Compound & Space group & System & Method & Remark & Result \\
\hline
SrMnTeO6 & P312 & neutral Kr interstitial (Kr_i), supercell of 27 atoms & LDA+U & - & total spin moment per cell 8.999 Bohr magnetons; largest atomic spin magnetic moment 3.070 Bohr magnetons \\
A15 V3Al & - & Ti substitutional on Al (Ti_Al), 1/8 substitution & DFT (PBEsol) & doubtful & total spin moment per cell 0.000 Bohr magnetons \\
K2ZnTe2 & C2/c & neutral missing Zn atom (V_Zn), supercell of 30 atoms & r2SCAN+D3(BJ) & - & total spin moment per cell 2 Bohr magnetons; largest atomic spin magnetic moment 0.288 Bohr magnetons \\
RbK2I3 & P-3m1 & neutral missing I atom (V_I) (next to 3 K and 3 Rb), supercell of 24 atoms & WC & doubtful: the moment doesn't fit the electron count, so bands are partly filled on this k-mesh & total spin moment per cell 0.896 Bohr magnetons; largest atomic spin magnetic moment 0.189 Bohr magnetons \\
RbLiTeCl6 & P312 & neutral Rb self-interstitial (Rb_i), supercell of 27 atoms & DFT-LDA & - & total spin moment per cell 0.997 Bohr magnetons; largest atomic spin magnetic moment 0.110 Bohr magnetons \\
Sc2BiSbTe6 & P1 & As substitutional on Te (As_Te) (site 4 of 6), 1/18 substitution & rVV10 & doubtful: the moment doesn't fit the electron count, so bands are partly filled on this k-mesh & total spin moment per cell 0.754 Bohr magnetons; largest atomic spin magnetic moment 0.228 Bohr magnetons \\
Pt5NiP & P4/mmm & Cu substitutional on Ni (Cu_Ni), 1/4 substitution & DFT (PBEsol) & doubtful: the cells may be in different spin or electronic states, so their differences needn't come from the stated change & total spin moment per cell 3.361 Bohr magnetons \\
Gd2Ti2O7 & Fd-3m & Eu substituting for Gd, 1 in 8 & DFT (PBEsol) & - & total spin moment per cell 55 Bohr magnetons; largest atomic spin magnetic moment 6.828 Bohr magnetons \\
InGa2Sb3 & Cc & Ti substituting for Ga (site 1 of 2), 1 in 12 & DFT (PBEsol) & doubtful: the moment doesn't fit the electron count, so bands are partly filled on this k-mesh & total spin moment per cell 0.750 Bohr magnetons; largest atomic spin magnetic moment 0.642 Bohr magnetons \\
Hf2TiV2Se10 & P-3m1 & neutral Li interstitial, 45-atom cell & HSE06+D3(BJ) & - & total spin moment per cell 7.524 Bohr magnetons; largest atomic spin magnetic moment 1.794 Bohr magnetons \\
X1-Lu2SiO5 & - & Ni substitutional on Si (Ni_Si), 1/4 substitution & DFT (PBEsol) & - & total spin moment per cell 2 Bohr magnetons; largest atomic spin magnetic moment 1.053 Bohr magnetons \\
Rh3CoGa4 & P4/mmm & neutral missing Rh atom (V_Rh) (14-fold site), supercell of 32 atoms & DFT (r2SCAN) & doubtful & total spin moment per cell 3.71 Bohr magnetons \\
MgMnC2O6 & R-3 & neutral Mg on the Mn site (Mg_Mn), supercell of 40 atoms & WC & - & total spin moment per cell 15 Bohr magnetons; largest atomic spin magnetic moment 4.196 Bohr magnetons \\
CsBrF6 & R-3m & Te substitutional on Br (Te_Br), 1/4 substitution & DFT (PBEsol) & - & total spin moment per cell 1 Bohr magnetons; largest atomic spin magnetic moment 0.222 Bohr magnetons \\
Eu2SiS4 & P21/m & Lu substituting for Eu (site 2 of 2), 12.5% Lu & SOGGA & doubtful & total spin moment per cell 48.96 Bohr magnetons; largest atomic spin magnetic moment 6.623 Bohr magnetons \\
CaMnF6 & Fm-3m & Sb substituting for Ca, 1 in 4 & DFT-LDA & - & total spin moment per cell 15 Bohr magnetons; largest atomic spin magnetic moment 3.054 Bohr magnetons \\
scheelite-type ScVO4 & I41/a & Pb substituting for V, 1 in 4 & DFT (PBEsol) & - & total spin moment per cell 0.993 Bohr magnetons; largest atomic spin magnetic moment 0.103 Bohr magnetons \\
YScO3 & R3 & neutral missing Sc atom (V_Sc) (site 2 of 2), supercell of 30 atoms & DFT (r2SCAN) & - & total spin moment per cell 3 Bohr magnetons; largest atomic spin magnetic moment 0.764 Bohr magnetons \\
tavorite LiFeSO4F & - & Te substitutional on S (Te_S), 1/4 substitution & SOGGA & doubtful: the moment doesn't fit the electron count, so bands are partly filled on this k-mesh & total spin moment per cell 0.646 Bohr magnetons; largest atomic spin magnetic moment 3.817 Bohr magnetons \\
ordered CdS0.75Te0.25 & Pm & Tl substitutional on Cd (Tl_Cd) (site 2 of 4), 1/16 substitution & PBEsol+D3(BJ) & - & total spin moment per cell 0.926 Bohr magnetons; largest atomic spin magnetic moment 0.172 Bohr magnetons \\
ZrTi2N2O3 & C2/m & C substituting for N (next to 4 Ti), 1 in 12 & DFT (r2SCAN) & - & total spin moment per cell 1 Bohr magnetons; largest atomic spin magnetic moment 0.489 Bohr magnetons \\
Na2B2Se7 & P-1 & neutral missing B atom (V_B), supercell of 44 atoms & r2SCAN+rVV10 & - & total spin moment per cell 1 Bohr magnetons; largest atomic spin magnetic moment 0.319 Bohr magnetons \\
Y2Sc5InN8 & R3m & C substituting for N (site 3 of 8), 1 in 24 & DFT (r2SCAN) & - & total spin moment per cell 1 Bohr magnetons \\
2H-BaNiO3 & - & Eu substitutional on Ba (Eu_Ba), 1/6 substitution & DFT (PBEsol) & - & total spin moment per cell 7 Bohr magnetons; largest atomic spin magnetic moment 6.436 Bohr magnetons \\